DFT results

According to PBE, KSbO3 in R-3 (+2.25% shear strain between [0001] and [11-20]) has a mean distance to the nearest neighbour of 2.141 Å, a shortest distance from Sb to its first shell of neighbours of 2.028 Å and a longest distance from Sb to its first shell of neighbours of 2.051 Å.